Computed values

Ti2Sn [I4/mmm] by LDA -> theoretical band gap 0.0 eV
Sr2PtCu [No. 160], same cell size and shape as Sr2NiCu by HSE -> theoretical band gap 0.0 eV
Sc3NiCu2 [No. 65], P = 8 GPa by LDA -> theoretical band gap 0.0 eV
ordered Ta0.5Nb0.5Co3Al2 [No. 139] by HSE -> theoretical band gap 0.0 eV
YGa2AlN4 [No. 6] by RS-DDH -> theoretical band gap 2.6 eV
ZrNbC [No. 189] by SCAN+rVV10 -> theoretical band gap 0.0 eV
LiScRhAs [F-43m] by PBEsol+DMFT -> theoretical band gap 0.5 eV
Ca2ZnO2I2 [No. 12] by HSE -> theoretical band gap 4.1 eV
orthorhombic mercuric oxide, (001) biaxial strain, ε = -1% by HISS -> theoretical band gap 3.2 eV [measured: unstrained HgO (Pnma): band gap 2.2 eV]
CuAgSe4O10 [No. 2] by vdW-DF-C09 -> theoretical band gap 0.0 eV
ordered Na0.5Li0.5Br [No. 123] by HSE06@PBE -> theoretical band gap 5.6 eV
PdTe2 [P-3m1] by TPSS -> theoretical band gap 0.0 eV [measured: band gap 0 eV (C6, a metal, no gap)]